formula, system, method, remark, result
amorphous SiO2 with 4.1 OH per nm², "reaction O-[C3H9Si]* + HfCl4 → O-HfCl3* + [C3H9Si]Cl at a full inhibitor layer of (dimethylamino)trimethylsilane (bound by SiMe3(NMe2) + H* → SiC3H9* + C2H7N; 2.8 per nm²), 1.45 nm² cell", r2SCAN+rVV10, not checked against measurements; one patch of a glass that a learned potential made; the slab has a lower form, apparent barrier (transition state vs. separated reactants) 0.84 eV; E_a from the adsorbed state 1.36 eV; energy of the adsorbed products relative to the separated reactants -0.89 eV; overall energy change of reaction from isolated reactants to isolated products -0.24 eV
hydroxylated monoclinic ZrO₂(-111) with 4.5 bridging OH nm⁻², "reaction [C4H9S]* + Ru(tmm)(CO)3 → [C4H9S]Ru(tmm)(CO)2* + CO (Ru(tmm)(CO)3 = tricarbonyl(trimethylenemethane)ruthenium) at a full inhibitor layer of butanethiol (bound by BuSH + OH* → C4H9S* + H2O; 3.0 per nm²), less one molecule per cell,, 1.33 nm² surface unit cell", optB88-vdW//r2SCAN+rVV10, not checked against measurements; an unconfirmed saddle, apparent barrier (transition state vs. separated reactants) 0.41 eV; E_a from the adsorbed state 1.55 eV
a-Si₃N₄ with 4.3 NH₂/nm² and 4.3 NH/nm², "reaction [C4H11N]* + HfCl4 → [C4H11N]·HfCl4 at a full inhibitor layer of butylamine (bound by BuNH2 → C4H11N*; 1.7 per nm²), less one molecule per cell,, 1.16 nm² surface unit cell", optB88-vdW//r2SCAN+rVV10, not checked against measurements; its edge-sharing tetrahedra may be unusually reactive; one patch of a glass that a learned potential made; the reference layer relaxed to a lower form; the slab has a lower form, apparent barrier (transition state vs. separated reactants) -0.43 eV; E_a from the adsorbed state 2.26 eV; energy of the adsorbed products relative to the separated reactants -0.60 eV; overall energy change of reaction from isolated reactants to isolated products 0.73 eV
bare (001) face of TiSi₂ in the C54 structure (Strukturbericht notation), "reaction MoO2Cl2 → MoO2Cl* + Cl* at a full inhibitor layer of aniline (bound by aniline → C6H6N* + H*; 4.5 per nm²), 1.57 nm² surface unit cell", r2SCAN+rVV10, "not checked against measurements; from a constrained structure, not a true saddle; the slab has a lower form; the top may be a constrained point on the way into the layer", apparent barrier (transition state vs. separated reactants) 0.30 eV
clean W(110), "reaction SiH2(NEt2)2 → SiH(NEt2)2* + H* (SiH2(NEt2)2 = bis(diethylamino)silane) at a full inhibitor layer of butanethiol (bound by BuSH → C4H9* + S* + ½ H2; 2.7 per nm²), less one molecule per cell,, 1.48 nm² surface unit cell", rev-vdW-DF2//r2SCAN+rVV10, not checked against measurements; an unconfirmed saddle, "apparent barrier (transition state vs. separated reactants) -2.79 eV; ΔE_TS, inhibited minus uninhibited surface, each at its best site 0.62 eV"
bare Ru(0001), "reaction Hf(NMe2)4 → C8H23HfN4* + H* (by C-H scission; Hf(NMe2)4 = tetrakis(dimethylamido)hafnium) at a full inhibitor layer of iodoethane (bound by EtI → C2H4* + I* + ½ H2; 2.5 per nm²), less one molecule per cell,, 1.57 nm² cell", rev-vdW-DF2//r2SCAN+rVV10, "not checked against measurements; the inhibitors move aside, over an unknown barrier", "apparent barrier (transition state vs. separated reactants) -0.43 eV; E_a from the adsorbed state 0.26 eV; ΔE_TS, inhibited minus uninhibited surface, each at its best site 2.41 eV"
hydrogenated amorphous silicon carbonitride (SiCN:H) with 39% H (modelled as Si36N22C28H54), "reaction Si-N + H2 → Si-H + H-N of one molecule with one Si-N bond, mean over 3 typical bonds", r2SCAN+rVV10, "barely checked against measurements; the glass is a bond-switching model; probably about 0.2 eV too low, to judge by coupled cluster on molecules; at some sites a higher saddle may lie on the way", reaction barrier measured from the free molecule and the empty glass 2.37 eV; E_a (from the molecule's lowest state next to the bond) 2.44 eV
clean TiN(100) surface, "reaction Ru(dmbd)(CO)3 → Ru(CO)3* + dmbd* (Ru(dmbd)(CO)3 = tricarbonyl(2,3-dimethylbutadiene)ruthenium) at a full inhibitor layer of butanal (bound by butanal → C4H7O* + ½ H2; 5.6 per nm²), 1.78 nm² surface unit cell", r2SCAN+rVV10, "not checked against measurements; from a constrained structure, not a true saddle; the inhibitors move aside, over an unknown barrier", "apparent barrier (transition state vs. separated reactants) 4.92 eV; E_a from the adsorbed state 5.53 eV; ΔE_TS, inhibited minus uninhibited surface, each at its best site 5.98 eV"
amorphous Si₅₂N₅₆H₁₆ (a model of Si-rich SiN:H at 13 at.% H concentration), "reaction Si-N + NH3 → Si-NH2 + H-N of one molecule with one Si-N bond, single site chosen for low TS energy: bond length 1.78 Å, attacked Si bound to 3 N and 1 Si, leaving N bound to 3 Si, Si–N–Si angles of 103° and 113° to the reacting bond", r2SCAN on r2SCAN+rVV10 geometries, "barely checked against measurements; the glass is a bond-switching model; probably about 0.2 eV too low, to judge by coupled cluster on molecules", reaction barrier measured from the free molecule and the empty glass 0.27 eV; E_a (from the molecule's lowest state next to the bond) 0.94 eV
amorphous TiO2, "reaction Ti-O + H2O → Ti-OH + H-O of one molecule with one Ti-O bond, at one 1.88 Å bond picked for a low transition state, with the attacked Ti bonded to 5 O, and the leaving O to 3 Ti at angles of 101° and 127° to the bond", rev-vdW-DF2 on r2SCAN+rVV10 geometries, "barely checked against measurements; a learned potential made the glass; other bonds change too; probably about 0.2 eV too low, to judge by coupled cluster on molecules; the search is unsure in glasses with a metal; the attacked bond doesn't fully break", reaction barrier measured from the free molecule and the empty glass -0.11 eV; E_a (from the molecule's lowest state next to the bond) 0.69 eV
a-HfO₂ with an OH site density of 6.7 sites/nm², "reaction O-H* + HfCl4 → O-HfCl3* + HCl at a full inhibitor layer of (dimethylamino)trimethylsilane (bound by SiMe3(NMe2) + H* → SiC3H9* + C2H7N; 2.5 per nm²), less one molecule per cell,, 1.19 nm² surface unit cell", r2SCAN+rVV10, "not checked against measurements; from a constrained structure, not a true saddle; one patch of a glass that a learned potential made; the products lie above the transition state", "apparent barrier (transition state vs. separated reactants) -0.97 eV; ΔE_TS, inhibited minus uninhibited surface, each at its best site 0.68 eV"
phosphosilicate glass with one P to eight Si (modelled as Si32P4O74), "reaction Si-O + H2 → Si-H + H-O of one molecule with one Si-O bond, at one 1.63 Å bond picked for a low transition state, with the attacked Si bonded to 4 O, and the leaving O to 2 Si at an angle of 127° to the bond", r2SCAN on r2SCAN+rVV10 geometries, "barely checked against measurements; the glass is a bond-switching model; probably about 0.2 eV too low, to judge by coupled cluster on molecules", reaction barrier measured from the free molecule and the empty glass 2.10 eV; E_a (from the molecule's lowest state next to the bond) 2.12 eV
a-Al₂O₃ with an OH site density of 7.2 sites/nm², "reaction O-H* + HfCl4 → O-HfCl3* + HCl at a full inhibitor layer of ethanol (bound by EtOH + OH* → C2H5O* + H2O; 5.4 per nm²), less one molecule per cell,, 1.11 nm² surface unit cell", HSE06-D3(BJ)//r2SCAN+rVV10, not checked against measurements; one patch of a glass that a learned potential made; the slab has a lower form, "apparent barrier (transition state vs. separated reactants) -0.64 eV; E_a from the adsorbed state 0.92 eV; ΔE_TS, inhibited minus uninhibited surface, each at its best site 1.24 eV; energy of the adsorbed products relative to the separated reactants -0.69 eV; overall energy change of reaction from isolated reactants to isolated products -0.99 eV"
amorphous SiC:H with a hydrogen content of 42 at.% (simulation cell Si₄₀C₄₄H₆₀), "reaction Si-Si + H2O → Si-OH + H-Si of one molecule with one Si-Si bond, lowest among the bonds of this kind examined", r2SCAN on r2SCAN+rVV10 geometries, "barely checked against measurements; the glass is a bond-switching model; probably about 0.2 eV too low, to judge by coupled cluster on molecules", reaction barrier measured from the free molecule and the empty glass 1.47 eV
"B/P co-doped amorphous silica (3 B and 2 P per 14 Si, Si₂₈B₆P₄O₇₅ supercell)", "reaction Si-O + NH3 → Si-NH2 + H-O of one molecule with one Si-O bond, for one representative 1.61 Å Si–O bond, attacked Si coordinated by 4 O, leaving O by 2 Si, Si–O–Si angle 139°", rev-vdW-DF2 on r2SCAN+rVV10 geometries, "barely checked against measurements; the glass is a bond-switching model; probably about 0.2 eV too low, to judge by coupled cluster on molecules; a higher saddle may lie on the way", reaction barrier measured from the free molecule and the empty glass 1.34 eV; E_a (from the molecule's lowest state next to the bond) 1.80 eV
clean Cu(111), "reaction Hf(NMe2)4 → C8H23HfN4* + H* (by C-H scission; Hf(NMe2)4 = tetrakis(dimethylamido)hafnium) at a full inhibitor layer of acetic acid (bound by AcOH → C2H3O2* + ½ H2; 6.7 per nm²), 1.48 nm² surface unit cell", r2SCAN+rVV10, "not checked against measurements; the inhibitors move aside, over an unknown barrier", apparent barrier (transition state vs. separated reactants) 0.48 eV; E_a from the adsorbed state 1.06 eV; energy of the adsorbed products relative to the separated reactants -0.37 eV
a-SiN:H with 20 at.% H (Si₄₄N₆₂H₂₆ model), "reaction Si-N + CH3OH → Si-OCH3 + H-N of one molecule with one Si-N bond, averaged over 3 representative bonds", r2SCAN on r2SCAN+rVV10 geometries, "barely checked against measurements; the glass is a bond-switching model; probably about 0.2 eV too low, to judge by coupled cluster on molecules; many such bonds gave no path; at some sites the attacked bond doesn't fully break; a higher saddle may lie on the way; at some sites it includes a lasting rearrangement of the glass", reaction barrier measured from the free molecule and the empty glass 3.22 eV
hydrogenated amorphous silicon carbon nitride (SiCN:H) with 21 at.% H (model composition Si₄₆N₃₂C₂₆H₂₈), "reaction Si-C + H2O → Si-OH + H-C of one molecule with one Si-C bond, lowest among the bonds of this kind examined", r2SCAN+rVV10, "barely checked against measurements; the glass is a bond-switching model; this glass's gap and easiest reactions may be those of defects; probably about 0.2 eV too low, to judge by coupled cluster on molecules", reaction barrier measured from the free molecule and the empty glass 0.12 eV
"model native oxide of Mo: a-MoO₃, 4.1 OH nm⁻²", "reaction O-H* + MoCl5 → O-MoCl4* + HCl at a full inhibitor layer of aniline (bound by aniline + OH* → C6H6N* + H2O; 2.7 per nm²), less one molecule per cell,, 1.46 nm² surface unit cell", HSE06-D3(BJ)//r2SCAN+rVV10, "not checked against measurements; from a constrained structure, not a true saddle; one patch of a glass that a learned potential made; the constraint may raise the top", "apparent barrier (transition state vs. separated reactants) -1.00 eV; E_a from the adsorbed state 0.89 eV; ΔE_TS, inhibited minus uninhibited surface, each at its best site -0.87 eV"
bare Mo(110), "reaction [C2H5O]* + Mo(cht)(CO)3 → [C2H5O]Mo(cht)(CO)2* + CO (Mo(cht)(CO)3 = tricarbonyl(cycloheptatriene)molybdenum) at a full inhibitor layer of ethanol (bound by EtOH → C2H5O* + ½ H2; 5.9 per nm²), less one molecule per cell,, 1.54 nm² cell", optB88-vdW//r2SCAN+rVV10, "not checked against measurements; from a constrained structure, not a true saddle; the reference layer relaxed to a lower form; the top may be a constrained point on the way into the layer", apparent barrier (transition state vs. separated reactants) 0.80 eV
"model native oxide of Cu: Cu₂O(100), bridging OH coverage 5.6 per nm²", "reaction [C4H9O3P]H* + Hf(NMe2)4 → [C4H9O3P]Hf(NMe2)3* + HNMe2 (Hf(NMe2)4 = tetrakis(dimethylamido)hafnium) at a full inhibitor layer of butylphosphonic acid (bound by BuPO3H2 + OH* → PC4H10O3* + H2O; 5.6 per nm²), 1.43 nm² surface unit cell", HSE06-D3(BJ)//r2SCAN+rVV10, "not checked against measurements; from a constrained structure, not a true saddle", apparent barrier (transition state vs. separated reactants) 5.23 eV; E_a from the adsorbed state 5.79 eV
amorphous SiBCN with 8% H (modelled as Si28B24N54C8H10), "reaction B-C + HF → B-F + H-C of one molecule with one B-C bond, at one 1.59 Å bond picked for a low transition state, with the attacked B bonded to 2 N and 1 C, and the leaving C to 3 B and 1 Si at angles of 99°, 116° and 126° to the bond", rev-vdW-DF2 on r2SCAN+rVV10 geometries, "barely checked against measurements; the glass is a bond-switching model; this glass's gap and easiest reactions may be those of defects; probably about 0.2 eV too low, to judge by coupled cluster on molecules", reaction barrier measured from the free molecule and the empty glass 0.12 eV; E_a (from the molecule's lowest state next to the bond) 0.91 eV
a-Ta₂O₅ with an OH site density of 4.7 sites/nm², "reaction O-H* + MoO2Cl2 → O-MoOCl2(OH)*, 1.27 nm² surface unit cell", r2SCAN+rVV10, "this method missed its lab check on barriers; a lower path may exist; a proton moves first, over the path's highest saddle; one patch of a glass that a learned potential made; other bonds change too; the slab has a lower form", "transition-state energy (relative to the separated reactants, after a proton's move) -1.65 eV"
organosilicate glass (SiCOH) with CH3/Si = 2/3 (Si₂₇C₁₈O₄₅H₅₄ model), "reaction Si-CH3 + NH3 → Si-NH2 + CH4 of one molecule with one Si-CH3 bond, attack on Si bonded to 3 O and 1 C, cleaving one typical 1.83 Å bond to C that carries 3 H and 1 Si, at 108°, 111° and 113° to that bond", rev-vdW-DF2 on r2SCAN+rVV10 geometries, "barely checked against measurements; the glass is a bond-switching model; probably about 0.2 eV too low, to judge by coupled cluster on molecules", reaction barrier measured from the free molecule and the empty glass 2.25 eV; E_a (from the molecule's lowest state next to the bond) 2.44 eV